Calculations on NaLaTiO4 (I4mm, tetragonal) with SevenNet-l3i5 (machine-learned potential) yield an E_form of -3.0 eV/atom.
Calculations on D019 Ti3Ga with rev-vdW-DF2 (remark: doubtful: it includes the strain energy of another functional's geometry) yield an E_form of -0.3 eV/atom.
Calculations on TaSn2S6 (P-3m1, trigonal) with PBE+D3(BJ) yield an E_form of -0.7 eV/atom.
With revPBE, we obtain for moissanite-6H (silicon carbide) an E_form of -0.2 eV/atom. Experimentally, it has a formation enthalpy of -0.338 eV/atom (6H, 298 K).
With PBE, we obtain for Co2Ni2Cu (R3m) (remark: doubtful: it includes the strain energy of another functional's geometry) an E_form of 0.1 eV/atom.
Calculations on FeTl2V2O8 (P4bm) with PBE+U yield an E_form of -1.8 eV/atom.
With LDA, we obtain for MgGeO2 (C2/m, monoclinic) (remark: doubtful: it relaxed to a cell whose proportions differ from the given one's by over 8%) an E_form of -2.0 eV/atom.
Calculations on PdPtS4O10 (P-1, triclinic) with rVV10 yield an E_form of -0.9 eV/atom.
Calculations on Mn3Ni (Pm-3m, cubic) with PET-OMat-S (machine-learned potential) yield an E_form of -0.1 eV/atom.
With PBE+D3(BJ), we obtain for WNb3S7Se (P3m1) an E_form of -1.1 eV/atom.
Calculations on NiFe (P4/nmm, tetragonal) (Cmme symmetry before relaxation) with PBE yield an E_form of 0.0 eV/atom.
Calculations on AuAsSn2O6 (Pmm2) with PBE yield an E_form of -0.9 eV/atom.
Calculations on SbBN2 (P-3m1, trigonal) with PBE+D2 (remark: doubtful: it includes the strain energy of another functional's geometry) yield an E_form of 0.5 eV/atom.
With r²SCAN, we obtain for MoTiN2 (P-6m2) an E_form of -1.1 eV/atom.
With WC, we obtain for Pb3STe2 (P-3m1, trigonal) an E_form of -0.5 eV/atom.
Calculations on In4Se3S (P3m1, trigonal) with PBE+rVV10L (remark: doubtful: it includes the strain energy of another functional's geometry) yield an E_form of -0.5 eV/atom.
With SevenNet-0 (machine-learned potential), we obtain for cubic perovskite sodium niobate an E_form of -2.4 eV/atom. As measured, NaNbO3 (orthorhombic, Pbcm) has a formation enthalpy of -1287 kJ/mol (298 K).
With r²SCAN, we obtain for Li2AgAl (Fm-3m, cubic) an E_form of -0.1 eV/atom.
Calculations on BeSnO2 (I-42d, tetragonal) with PBEsol yield an E_form of -1.7 eV/atom.
With PBEsol, we obtain for V4N (Pm-3m, cubic) an E_form of -0.5 eV/atom.
Calculations on cadmium titanate (CdTiO3) (R3c, rhombohedral) with SevenNet-l3i5 (machine-learned potential) yield an E_form of -2.2 eV/atom. Experimentally, CdTiO3 (hexagonal, R-3) has a formation enthalpy of -1186.6 kJ/mol (298 K).
Calculations on TaNbO5 (Cmcm, orthorhombic) with vdW-DF-cx yield an E_form of -2.7 eV/atom.
With PBE+D3(BJ), we obtain for CdGa2GeO6 (P-3m1, trigonal) an E_form of -1.5 eV/atom.
With r²SCAN, we obtain for Ti3AlSi (Pm-3m, cubic) (remark: doubtful: it includes the strain energy of another functional's geometry) an E_form of 0.1 eV/atom.